First-principles data

compound; case; method; remark; dopant or impurity segregation energy, bulk Ru substitutional site as zero (negative if trapped) [eV]
Ge solute at the (20-21)[1-210] symmetrical tilt grain boundary in hcp Ru; substituting on the most compressed Ru site, one solute atom per 0.72 nm²; r²SCAN; this method missed its lab check; -0.16